First-principles data

S→Al substitution (S in place of Al) at the Σ3 (112)[11̄0] symmetric tilt GB in CsCl-structure IrAl, replacing Al at the most compressed boundary site, coverage of one solute atom per 0.88 nm²
functional: r²SCAN
remark: not checked against measurements
E_seg relative to a substitutional site in bulk IrAl (negative if bound): -0.92 eV